Computed values

r2SCAN gives the (10-10) surface of BaSr2PN (space group P63/mmc) a surface energy σ of 0.6 J/m².
r2SCAN+rVV10 predicts that the (101) surface plane of TlAuS2 (space group I-42d, No. 122) (remark: perhaps lowered by a distortion) has a surface energy σ of 0.3 J/m².
r2SCAN+rVV10 predicts that the (01-12) surface plane of PbHfS3 (space group R3c, No. 161) has a surface energy σ of 0.6 J/m².
r2SCAN+rVV10 predicts that the (101) surface plane of NaAlTe2 (space group I-42d, No. 122) has a surface energy σ of 0.4 J/m².
r2SCAN predicts that the (102) surface of V2C (space group Pnma) has a surface energy σ of 3.5 J/m².
r2SCAN+rVV10 predicts that the (130) surface plane of Cs2Te3 (space group Cmc21, No. 36) has a surface energy σ of 0.3 J/m².
r2SCAN predicts that the (102) surface plane of Al2GeS (space group I-42d, No. 122) has a surface energy σ of 0.8 J/m².
r2SCAN+rVV10 gives the (0001) surface plane of KLaCd2Te2S2 (space group P-3m1, No. 164) a surface energy σ of 0.5 J/m².
r2SCAN predicts that the (310) surface plane of Ti4Nb3Al (space group Im-3m, No. 229) has a surface energy σ of 2.1 J/m².
r2SCAN predicts that the (110) surface plane of Zr3W2N8 (space group Cmce, No. 64) has a surface energy σ of 1.5 J/m².
r2SCAN+rVV10 predicts that the (011) surface of AlGe8Sb (space group Imm2) (remark: may be polar) has a surface energy σ of 1.2 J/m².
r2SCAN predicts that the (10-10) surface plane of Lu3YC3 (space group R3c, No. 161) (remark: may be polar) has a surface energy σ of 1.7 J/m².
r2SCAN predicts that the (201) surface plane of BaSr3Sc2Ta2O12 (space group Pn-3, No. 201) has a surface energy σ of 1.5 J/m².
r2SCAN+U+rVV10 gives the (01-12) surface plane of Cu2SiC2O2F6 (space group P-3, No. 147) (remark: perhaps lowered by a distortion) a surface energy σ of 0.1 J/m².
r2SCAN predicts that the (10-10) surface of KF (space group P63/mmc) has a surface energy σ of 0.3 J/m².
r2SCAN gives the (100) surface of MgIr2O4 (space group Fd-3m) a surface energy σ of 1.6 J/m².
r2SCAN gives the (10-13) surface of BaAgSb (space group P63/mmc) (remark: perhaps lowered by a distortion) a surface energy σ of 0.7 J/m².
r2SCAN gives the (001) surface plane of ReOs2Al3Ge2 (space group P4/mmm, No. 123) a surface energy σ of 1.7 J/m².
r2SCAN predicts that the (001) surface plane of Ga5Al3As8 (space group P-4, No. 81) has a surface energy σ of 1.0 J/m².
r2SCAN gives the (130) surface plane of Ca2OBr2 (space group Ibam, No. 72) a surface energy σ of 0.4 J/m².
PBEsol gives the (11-20) surface plane of Zn2ZrTiN4 (space group P3m1, No. 156) a surface energy σ of 1.4 J/m².
r2SCAN gives the (10-13) surface plane of HfTaP2 (space group P63/mmc, No. 194) a surface energy σ of 1.0 J/m².
r2SCAN+rVV10 predicts that the (110) surface of Li3TaTe4 (space group P-43m) (remark: perhaps lowered by a distortion) has a surface energy σ of 0.3 J/m².
r2SCAN gives the (0001) surface plane of kagome Fe3Sn2 a surface energy σ of 0.9 J/m².